Task: estimate the r2SCAN result for Al_Si in 3C-silicon carbide in F4̄3m (in the q = -1 charge state).
Answer: diagonal element of the isotropic on-site force-constant matrix of Al 20.4 eV/Å²

Q: What does HSE06 give for Alᵢ in wurtzite gallium nitride (in the q = +3 charge state)?
A: The smallest eigenvalue of the on-site force-constant matrix of Al is 13.7 eV/Å², the intermediate principal on-site spring constant k_mid of aluminum is 22.1 eV/Å² and the on-site force constant of Al along the stiffest direction is 22.1 eV/Å².

Task: estimate the PBEsol result for Al on Sn's site in rutile SnO2 in P42/mnm (charge -1).
Answer: smallest eigenvalue of the on-site force-constant matrix of Al 10.1 eV/Å², intermediate principal on-site spring constant k_mid of aluminum 11.9 eV/Å² and on-site force constant of Al along the stiffest direction 17.3 eV/Å²

Q: What does PBEsol give for Al_Ge in diamond-cubic germanium in Fd3̄m (in the q = -1 charge state) (remark: the host's gap nearly or wholly closes in this functional)?
A: The diagonal element of the isotropic on-site force-constant matrix of Al is 10.1 eV/Å².